Simulation summary

## GeBi2Te4, sheet, two layers, parallel, Te over Bi
PBE results
electron affinity: 3.91 eV

## Sb2Se2Te, isolated sheet, bilayer, 0° twist, Se atop Se
PBE+D3 results
remark: doubtful
electron affinity: 3.98 eV

## WSSe, isolated sheet
LDA results
remark: doubtful
electron affinity: 3.51 eV

## WS2, isolated sheet, bilayer, 0° twist, S atop S
optB88-vdW results
electron affinity: 4.10 eV

## InTe, sheet, two layers, turned 180°, Te over Te
PBE+D3 results
electron affinity: 3.93 eV

## CdBr2, isolated sheet, bilayer, one layer rotated by 180°, Br over deeper-lying Br
PBE+D3(BJ) results
electron affinity: 4.13 eV

## SnSb2Te4, isolated sheet
HSE06@PBE results
electron affinity: 4.08 eV

## InGaTe2, sheet, two layers, parallel, Te over Ga
r2SCAN+D4 results
remark: doubtful
electron affinity: 3.90 eV

## BiSbSeTe2, isolated sheet, parallel-stacked bilayer, Te on top of Bi
LDA results
remark: doubtful
electron affinity: 5.31 eV

## WTe2, isolated sheet, bilayer, 0° twist, Te atop Te
rev-vdW-DF2 results
electron affinity: 3.83 eV

## CdCl2, isolated sheet, two monolayers stacked with a 180° twist, chlorine above chlorine
r²SCAN results
electron affinity: 3.85 eV

## WSe2, isolated sheet
HSE06@PBE results
electron affinity: 3.10 eV

## WSTe, sheet, two layers, turned 180°, S over W
r2SCAN+D3(BJ) results
remark: doubtful
electron affinity: 3.06 eV

## AsSbSe2Te, isolated sheet, parallel-stacked bilayer, Se on top of As
PBE+D3(BJ) results
remark: doubtful
electron affinity: 4.79 eV

## CdInAlS4, isolated sheet, bilayer, one layer rotated by 180°, S over deeper-lying S
r2SCAN+rVV10 results
remark: doubtful
electron affinity: 3.93 eV

## NiClBr, isolated sheet, parallel-stacked bilayer, Cl on top of Ni
MS2 results
remark: doubtful
electron affinity: 4.34 eV

## BiSbSTe2, isolated sheet
HSE06 results
remark: doubtful
electron affinity: 4.86 eV

## Ge2Sb2S5, isolated sheet, two monolayers stacked with a 180° twist, sulfur above sulfur
PBE0@PBE results
electron affinity: 4.48 eV

## GaTe, isolated sheet
PBE+D3(BJ) results
electron affinity: 3.79 eV

## In2SeS, isolated sheet, parallel-stacked bilayer, Se on top of S
PBE+D3(BJ) results
remark: doubtful
electron affinity: 4.85 eV

## PbSe, isolated sheet, bilayer, parallel stacking, Pb above a hollow site
HSE06@PBE results
remark: doubtful
electron affinity: 5.64 eV

## BiSbSe2Te, isolated sheet, two monolayers stacked with a 180° twist, selenium above selenium
PBEsol+D3(BJ) results
electron affinity: 4.59 eV

## GaS, isolated sheet, bilayer, 0° twist, S atop S
r2SCAN+D3(BJ) results
electron affinity: 3.70 eV

## PbI2, isolated sheet
LDA results
electron affinity: 4.00 eV

## InGaS2, isolated sheet, parallel-stacked bilayer, S on top of Ga
HSE06@PBE results
remark: doubtful
electron affinity: 3.96 eV

## Y2Te2Se, sheet, two layers, parallel, Te over Y
HSE06 results
electron affinity: 4.97 eV

## Ga2SeS, isolated sheet, parallel-stacked bilayer, S on top of Se
LDA results
remark: doubtful
electron affinity: 3.85 eV

## GeSc2Se2Te2, sheet
r²SCAN results
remark: doubtful
electron affinity: 5.09 eV

## Ge2SbBiSe5, sheet, two layers, parallel, Se over Se
r2SCAN+rVV10 results
remark: doubtful
electron affinity: 4.62 eV

## PtO2, isolated sheet, bilayer, parallel stacking, O above subsurface O
HSE06@PBE results
electron affinity: 5.11 eV

## SnBiSbTe4, isolated sheet, bilayer, parallel stacking, Te above subsurface Te
LDA results
remark: doubtful
electron affinity: 4.61 eV

## WSeTe, isolated sheet, double layer, interlayer rotation 180°, Te at the W top site
rVV10 results
remark: doubtful
electron affinity: 4.65 eV